Simulation summary

r2SCAN+rVV10 predicts that ZnSeO3 (R-3) has a net spin moment of 0.0 Bohr magnetons per atom.
r2SCAN+U predicts that CuNi3MnO5 (Cm) has a net spin moment of 0.6 Bohr magnetons per atom.
r2SCAN+rVV10 gives stibiocolumbite (NbSbO4) a net spin moment of 0.0 Bohr magnetons per atom.
r2SCAN+rVV10 gives HgNaRbCl4 (P2_1) a net spin moment of 0.0 Bohr magnetons per atom.
HSEsol gives CdSrBaP2 (Cmc2_1) a net spin moment of 0.0 Bohr magnetons per atom.
DFT (r2SCAN) gives TiZnN2 (Pmc2_1) a net spin moment of 0.0 Bohr magnetons per atom.
DFT (r2SCAN) gives VTi2N3 (I4/mmm) a net spin moment of 0.0 Bohr magnetons per atom.
DFT (r2SCAN) predicts that Pt3Ti2LiAs3 (P3m1) has a net spin moment of 0.0 Bohr magnetons per atom.
r2SCAN+rVV10 predicts that LiBe2BO3F2 (C2) has a net spin moment of 0.0 Bohr magnetons per atom.
DFT (r2SCAN) predicts that NiLiO2 (C2/c) (remark: the magnetic order is undecided) has a net spin moment of 0.2 Bohr magnetons per atom.
DFT (r2SCAN) gives Tl2MgO4 (Imma) a net spin moment of 0.0 Bohr magnetons per atom.
r2SCAN+rVV10 predicts that BaHgOSe (P63mc) has a net spin moment of 0.0 Bohr magnetons per atom.
r2SCAN+rVV10 predicts that Sn2Ni4Ca (I4/mcm) has a net spin moment of 0.0 Bohr magnetons per atom.
DFT (r2SCAN) gives CdLa2O4 (C2/m) a net spin moment of 0.0 Bohr magnetons per atom.
DFT-PBE gives Hg3Sr (P6_3/mmc) a net spin moment of 0.0 Bohr magnetons per atom.
DFT (r2SCAN) gives SrLa2Ti2O7 (I4/mmm) (remark: the magnetic order is undecided) a net spin moment of 0.0 Bohr magnetons per atom.